First-principles data

r²SCAN+rVV10 run on orthorhombic CsNaY2In(O2)F9(001) slab [No. 38] finished: surface energy γ = 0.55 J m-2